Simulation summary

| compound | symmetry | case | theory | result |
|---|---|---|---|---|
| D022 tantalum trialuminide | I4/mmm | point defect Mn(Ta), 20% Mn substitution | DFT (PBEsol) | density of electronic states g(E) within roughly 0.4 eV on either side of the Fermi level 0.229 states/eV per atom; spin polarization near EF 2.74 %; net spin magnetization integrated over the cell 2.109 Bohr magnetons; max. atomic spin moment ms 2.220 Bohr magnetons |
| Mg2In9Sn | P4/mmm | point defect Ca(Mg), sublattice concentration 1/4 | HSE06 hybrid DFT | density of electronic states g(E) within roughly 0.4 eV on either side of the Fermi level 0.402 states/eV per atom |
| SnGe4C | Cm | - | DFT (PBEsol) | density of electronic states g(E) within roughly 0.4 eV on either side of the Fermi level 0.138 states/eV per atom |
| Fe3Pt5 | P2/m | - | r2SCAN meta-GGA | density of electronic states g(E) within roughly 0.4 eV on either side of the Fermi level 0.604 states/eV per atom; max. atomic spin moment ms 3.394 Bohr magnetons |
| MgPd2Cu | P4/mmm | neutral point defect Pd(Mg), 32-atom simulation cell | r2SCAN+SOC | density of electronic states g(E) within roughly 0.4 eV on either side of the Fermi level 0.273 states/eV per atom |
| A15 V3Au | Pm-3n | - | HSE03 | density of electronic states g(E) within roughly 0.4 eV on either side of the Fermi level 0.957 states/eV per atom |
| TiPdNiGa | F-43m | - | r2SCAN meta-GGA | density of electronic states g(E) within roughly 0.4 eV on either side of the Fermi level 0.710 states/eV per atom |
| NaTi2O4 | Fd-3m | - | r2SCAN meta-GGA | density of electronic states g(E) within roughly 0.4 eV on either side of the Fermi level 0.334 states/eV per atom |
| Sr4Mg3 | P6/mmm | neutral O interstitial, 42-atom cell | r2SCAN meta-GGA | density of electronic states g(E) within roughly 0.4 eV on either side of the Fermi level 0.956 states/eV per atom |
| Pt5InBi | P4/mmm | - | OFR2 | density of electronic states g(E) within roughly 0.4 eV on either side of the Fermi level 0.396 states/eV per atom |
| TaPdZn2 | P4/mmm | - | HSE06 hybrid DFT | density of electronic states g(E) within roughly 0.4 eV on either side of the Fermi level 0.318 states/eV per atom |
| V6WMo | Amm2 | neutral H interstitial, 32-atom cell | DFT (PBEsol) | density of electronic states g(E) within roughly 0.4 eV on either side of the Fermi level 1.174 states/eV per atom |
| TaWSSe3 | P3m1 | neutral point defect V(W) (next to 6 Se), 36-atom simulation cell | r2SCAN+rVV10 | density of electronic states g(E) within roughly 0.4 eV on either side of the Fermi level 0.550 states/eV per atom |
| Mg2Zr4CN | P-3m1 | neutral N-on-C antisite, 32-atom cell | DFT (PBEsol) | density of electronic states g(E) within roughly 0.4 eV on either side of the Fermi level 0.672 states/eV per atom |
| V14MoIr | P4/mmm | - | DFT (PBEsol) | density of electronic states g(E) within roughly 0.4 eV on either side of the Fermi level 1.292 states/eV per atom |
| NbMoAl6 | C2/m | point defect Zr(Nb), sublattice concentration 1/4 | HSE06 hybrid DFT | density of electronic states g(E) within roughly 0.4 eV on either side of the Fermi level 0.121 states/eV per atom; spin polarization near EF 29.80 %; net spin magnetization integrated over the cell 2.381 Bohr magnetons; max. atomic spin moment ms 0.547 Bohr magnetons |